1. trigonal K₂TlAc₃Se₆ (P3̄m1): r²SCAN+rVV10 computed least direct gap 2.73 eV
2. beta-Fe₂O(PO₄): HSE06 magnetic moment 0.00 μB per atom
3. tetragonal Pd₂AlSi₂ (I4/mmm): r²SCAN magnetic moment 0.00 μB per atom
4. CsHg4Cl5 (Immm): r²SCAN+rVV10 magnetic moment 0.00 μB per atom
5. tetragonal ZnSO₄ (I4̄): an optimally tuned hybrid (PBE-based) tuned share of exact exchange at short range 36.3 %, spread of the Wannier function that it's tuned on 1.27 Å²
6. cubic Dy₃Mg₁₃ (Im3̄m): PBE volume 24.9 Å³ per atom
7. monoclinic PdCrCl₆ (C2): r²SCAN+U+rVV10 volume 22.7 Å³ per atom
8. orthorhombic LiMnPd₃O₅ (F222): r²SCAN+U density 6.51 g/cm³, energy above competing phases 70 meV/atom, states at Fermi level 0.11 per eV per atom
9. trigonal NaPt₂Se₃ (P3̄m1): HSE06 computed least direct gap 1.53 eV
10. monoclinic Fe₂In₂Cr₇S₁₆ (Pm): r²SCAN density 3.90 g/cm³, energy above competing phases 4 meV/atom, cohesive energy 4.09 eV/atom
11. monoclinic AgAuBr₄ (P2/c): rev-vdW-DF2 density 5.93 g/cm³, energy above competing phases 21 meV/atom
12. monoclinic Pr₂NiScO₆ (P2₁/c): r²SCAN (remark: 4f moments left out; the magnetic order is undecided) largest atomic moment 0.91 μB, magnetisation 0.09 T, lead of parallel spins over the best other order 0.0 meV per magnetic atom
13. rhombohedral NiVO₃ (R3̄): HSE06 computed least direct gap 2.64 eV
14. orthorhombic Li₃PS₄ (Cmc2₁): r²SCAN+rVV10 volume 19.6 Å³ per atom
15. tetragonal BaCrSiS₄ (I4̄): r²SCAN+rVV10 density 3.35 g/cm³, energy above competing phases 80 meV/atom, cohesive energy 4.64 eV/atom
16. tetragonal VWO₅ (P4/nmm): PBE density 4.86 g/cm³, energy above competing phases 14 meV/atom, cohesive energy 6.44 eV/atom